At the mBEEF level, the (10-10) surface plane of Cd3SSeTe [P63mc, No. 186] (3.8 Å film) (remark: doubtful: it includes the strain energy of another functional's geometry) shows a surface energy of 0.19 J/m2.
According to HSE06, the (010) surface plane of Y6Zn5Al [Cmmm, No. 65] (22.5 Å film) (remark: doubtful: it includes the strain energy of another functional's geometry) has a surface energy of 1.15 J/m2.
According to HSE06, the (010) surface plane of SrYAuSe3 [P21/m, No. 11] (8.2 Å film) has a surface energy of 0.47 J/m2.
At the PBEsol level, the (100) surface plane of Ti4MoC4 [I4/m, No. 87] (6.8 Å film) shows a surface energy of 2.78 J/m2.
At the r²SCAN level, the (100) surface plane of Ba3Al2Ge2 [Immm, No. 71] (10.8 Å film) shows a surface energy of 0.81 J/m2.
At the HSE06 level, the (11-20) surface plane of Pb4CdSTe4 [R-3m, No. 166] (4.4 Å film) shows a surface energy of 0.12 J/m2.
At the MACE-MPA-0 (machine-learned potential) level, the (001) surface of ZrInSn [Cmcm] (10.4 Å film) shows a surface energy of 0.98 J/m2.
At the HISS level, the (11-20) surface plane of YTlSSe [P63mc, No. 186] (8.0 Å film) (remark: doubtful: it includes the strain energy of another functional's geometry) shows a surface energy of 0.59 J/m2.
At the r²SCAN level, the (101) surface plane of plutonium ditelluride [P4/nmm, No. 129] (7.8 Å film) (remark: doubtful: it includes the strain energy of another functional's geometry) shows a surface energy of 0.52 J/m2.
According to TM, the (10-11) surface of Sc6TeO12 [R-3] (11.8 Å film) (remark: doubtful: it includes the strain energy of another functional's geometry) has a surface energy of 1.66 J/m2.
At the MACE-MPA-0 (machine-learned potential) level, the (001) surface plane of Cr4SnS8 [F-43m, No. 216] (5.0 Å film) shows a surface energy of 0.29 J/m2.
According to SOGGA, the (001) surface plane of Rh2Ni3 [Immm, No. 71] (19.2 Å film) (remark: doubtful: it includes the strain energy of another functional's geometry) has a surface energy of 2.61 J/m2.
At the r²SCAN level, the (100) surface plane of Y5AuSe4 [I4/m, No. 87] (13.6 Å film) shows a surface energy of 1.02 J/m2.
At the PBEsol level, the (11-20) surface plane of CdInSbSe [R3m, No. 160] (6.7 Å film) shows a surface energy of 0.37 J/m2.
According to HSE06, the (001) surface of VO [P4/nmm] (17.9 Å film) (remark: doubtful: it includes the strain energy of another functional's geometry) has a surface energy of 0.85 J/m2.
According to HSE12s, the (001) surface plane of ordered Ba0.75Sr0.25 [Cmcm, No. 63] (3.4 Å film) (remark: doubtful: it includes the strain energy of another functional's geometry) has a surface energy of 0.35 J/m2.